Calculated properties

Compound, System, Method, Remark, Result
a-In–Ga–Zn–O with cation ratio In:Ga:Zn = 4:1:1, "O atom (neighbours Ga at 1.85 Å (which has 3 O), Ga at 1.85 Å (4 O), In at 2.24 Å (6 O); 2.82 Å from the defect) at interstitial H (charge -1; as H on metal; nearest metals Ga at 1.6 Å, In at 2.0 Å, In at 3.1 Å, In at 3.3 Å and In at 3.4 Å)", HSE06 on r²SCAN geometries, such values missed their lab check; a learned potential made the glass; usually not the lowest form at this charge; includes a lasting rearrangement of the glass, C_Q (e²qQ/h) of ¹⁷O 6.70 MHz; η (EFG) 0.62
a-In–Ga–Zn–O with cation ratio In:Ga:Zn = 3:2:1, "O atom (bonded to 4 In; 3.33 Å from the defect) at an O vacancy (charge 0; the missing O was bonded to 3 In; nearest metals In at 1.9 Å, In at 1.9 Å, In at 2.5 Å, In at 3.0 Å and Ga at 3.4 Å)", HSE06 on r²SCAN geometries, such values missed their lab check; a learned potential made the glass, C_Q (e²qQ/h) of ¹⁷O -2.11 MHz
"indium zinc oxide (amorphous, 2 In per 1 Zn)", "O atom (bonded to 3 In and 1 Zn; 3.07 Å from the defect) at an O vacancy holding one H (charge +1; as H on metal; the missing O was bonded to 1 In and 2 Zn; nearest metals Zn at 1.9 Å, In at 1.9 Å, Zn at 2.4 Å, In at 3.4 Å and In at 3.5 Å)", HSE06 on r²SCAN geometries, such values missed their lab check; a learned potential made the glass, C_Q (e²qQ/h) of ¹⁷O 3.48 MHz
amorphous In-Ga-Zn oxide (In:Ga:Zn = 2:1:3), "O atom (bonded to 1 In, 1 Ga and 2 Zn; 3.78 Å from the defect) at interstitial H (charge -1; as a hydroxyl; nearest metals Zn at 2.4 Å, Ga at 2.5 Å, Ga at 2.5 Å, Ga at 2.6 Å and Zn at 3.3 Å)", r2SCAN, "such values missed their lab check; a learned potential made the glass; metals trap two of the electrons, and in HSE06 such forms are almost never as stable as charge +1; includes a lasting rearrangement of the glass; the sign means little, as η is near 1", C_Q (e²qQ/h) of ¹⁷O -2.26 MHz; η (EFG) 0.94
a-In–Ga–Zn–O with cation ratio In:Ga:Zn = 3:1:1, "O atom (bonded to 1 In, 1 Ga and 1 Zn at 1.92 to 2.06 Å), defect-free, quenched sample 7", HSE06 on r²SCAN geometries, such values missed their lab check; a learned potential made the glass, C_Q (e²qQ/h) of ¹⁷O 4.29 MHz
"indium zinc oxide (amorphous, 5 In per 1 Zn)", "O atom (bonded to 4 In at 2.17 to 2.42 Å), defect-free, quenched sample 3", HSE06 on r²SCAN geometries, such values missed their lab check; a learned potential made the glass, C_Q (e²qQ/h) of ¹⁷O 2.79 MHz
"indium zinc oxide (amorphous, 1 In per 2 Zn)", "O atom (bonded to 2 In and 2 Zn; to 2 In and 3 Zn without the defect; 1.97 Å from the defect) at interstitial H (charge +1; as a hydroxyl; nearest metals Zn at 2.5 Å, Zn at 2.5 Å, Zn at 2.7 Å, Zn at 2.7 Å and In at 2.8 Å)", HSE06 on r²SCAN geometries, such values missed their lab check; a learned potential made the glass, C_Q (e²qQ/h) of ¹⁷O -2.22 MHz
amorphous In-Ga oxide (In:Ga = 1:2), "O atom (bonded to 1 In and 2 Ga; 3.52 Å from the defect) at interstitial H (charge +1; as a hydroxyl; nearest metals Ga at 2.5 Å, In at 2.6 Å, Ga at 2.6 Å, In at 2.7 Å and In at 2.9 Å)", r2SCAN, such values missed their lab check; a learned potential made the glass, C_Q (e²qQ/h) of ¹⁷O 3.14 MHz; η (EFG) 0.64
a-In–Ga–Zn–O with cation ratio In:Ga:Zn = 1:4:1, "O atom (bonded to 1 In and 2 Ga; 2.72 Å from the defect) at an O vacancy holding two H (charge 0; as two H on metals; the missing O was bonded to 3 Ga and 1 Zn; nearest metals Ga at 1.7 Å, Ga at 2.0 Å, Ga at 2.4 Å, Zn at 2.7 Å and Ga at 3.5 Å)", LAK on r²SCAN geometries, such values missed their lab check; a learned potential made the glass, C_Q (e²qQ/h) of ¹⁷O 5.17 MHz
"indium gallium oxide (amorphous, 3 In per 1 Ga)", "O atom (bonded to 2 In and 2 Ga at 1.84 to 2.43 Å), defect-free, quenched sample 7", HSE06 on r²SCAN geometries, such values missed their lab check; a learned potential made the glass, C_Q (e²qQ/h) of ¹⁷O -3.81 MHz
a-In–Ga–Zn–O with cation ratio In:Ga:Zn = 1:2:1, "O atom (bonded to 1 In and 2 Ga at 1.82 to 2.26 Å), defect-free, quenched sample 6", r2SCAN, such values missed their lab check; a learned potential made the glass, C_Q (e²qQ/h) of ¹⁷O 5.34 MHz; η (EFG) 0.63
"gallium zinc oxide (amorphous, 5 Ga per 1 Zn)", "O atom (of a hydroxyl; neighbours Ga at 1.93 Å (which has 4 O), Zn at 2.18 Å (3 O), Ga at 2.23 Å (5 O); H at 1.008 Å; 1.01 Å from the defect) at interstitial H (charge -1; as a hydroxyl; nearest metals Ga at 2.4 Å, Ga at 2.6 Å, Zn at 2.6 Å, Ga at 2.7 Å and Zn at 2.9 Å)", HSE06 on r²SCAN geometries, such values missed their lab check; a learned potential made the glass; metals trap two of the electrons; includes a lasting rearrangement of the glass, C_Q (e²qQ/h) of ¹⁷O -3.86 MHz; η (EFG) 0.41
amorphous In-Ga-Zn oxide (In:Ga:Zn = 2:1:1), "O atom (bonded to 2 In, 1 Ga and 1 Zn at 1.82 to 2.40 Å), defect-free, quenched sample 8", HSE06 on r²SCAN geometries, such values missed their lab check; a learned potential made the glass, C_Q (e²qQ/h) of ¹⁷O -3.29 MHz
amorphous In2O3, "O atom (bonded to 4 In at 2.21 to 2.25 Å), defect-free, quenched sample 7", r2SCAN, such values missed their lab check; a learned potential made the glass, C_Q (e²qQ/h) of ¹⁷O 2.28 MHz; η (EFG) 0.32
"indium zinc oxide (amorphous, 1 In per 1 Zn)", "O atom (bonded to 4 Zn; 3.35 Å from the defect) at an O vacancy (charge 0; the missing O was bonded to 1 In and 2 Zn; nearest metals Zn at 1.4 Å, Zn at 1.7 Å, In at 1.9 Å, Zn at 3.4 Å and Zn at 3.5 Å)", LAK on r²SCAN geometries, such values missed their lab check; a learned potential made the glass, C_Q (e²qQ/h) of ¹⁷O 2.81 MHz
amorphous Ga-Zn oxide (Ga:Zn = 1:1), "O atom (bonded to 1 Ga and 2 Zn at 1.84 to 1.94 Å), defect-free, quenched sample 8", r2SCAN, such values missed their lab check; a learned potential made the glass, C_Q (e²qQ/h) of ¹⁷O 4.10 MHz; η (EFG) 0.45